NbSeSH (R3m)
functional: r2SCAN+D3(BJ)
theoretical band gap: 1.66 eV

cubic Ca-Rh compound Ca₈Rh (No. 225)
functional: vdW-DF-cx
theoretical band gap: 0.00 eV

rhombohedral CdSc₂SnO₆ (cadmium scandium tin oxide) (No. 146), +1% [0001] uniaxial strain, lateral dimensions fixed
functional: r2SCANh
theoretical band gap: 4.05 eV

trigonal Bi₄P₂Se₃ (No. 164), lattice parameters set to Bi₄As₂Se₃ values
functional: GLLB-SC
theoretical band gap: 0.95 eV

trigonal Pb₄Sn₂Se₅Te (No. 156), +2.4% shear deformation between [1-100] and [11-20]
functional: HISS
theoretical band gap: 0.27 eV

orthorhombic CaSnSb₂O₈ (No. 65)
functional: GW (G0W0 from r2SCAN)
theoretical band gap: 2.81 eV

SnSiO3 (R3m)
functional: DFT-PBEsol
remark: doubtful
theoretical band gap: 0.99 eV

SrCa3Po4 (Pm-3m)
functional: mTASK
theoretical band gap: 3.05 eV

cubic W (No. 227), biaxially strained by +1.5% in the (001) plane
functional: MN12-SX
theoretical band gap: 0.00 eV
measured: unstrained W (Im-3m): band gap 0 eV (a metal, no gap)

NaLaTi2O6 (P4/mmm)
functional: revTPSS
theoretical band gap: 2.08 eV

monoclinic HgSb₂SeSCl₂ (No. 8), biaxially strained by +2% in the (100) plane
functional: DD-RSH-CAM
remark: doubtful: the step to a band edge, which was taken from another method's bands, may not hold here
theoretical band gap: 1.90 eV

orthorhombic Mg₂GaSbN₄ (No. 26)
functional: DFT (r2SCAN)
theoretical band gap: 1.28 eV

orthorhombic Co-Ni-Pt-Al compound Co₂NiPtAl₄ (No. 25)
functional: hybrid DFT (HSE06)
theoretical band gap: 0.00 eV

hexagonal PtNi₃SiGe (No. 187)
functional: hybrid DFT (HSE06)
theoretical band gap: 0.00 eV

hexagonal Ti-Ga-Sn compound Ti₄GaSn (No. 187)
functional: AM05
theoretical band gap: 0.00 eV

rhombohedral ScSiSe₃ (No. 148)
functional: CAM-B3LYP
theoretical band gap: 4.88 eV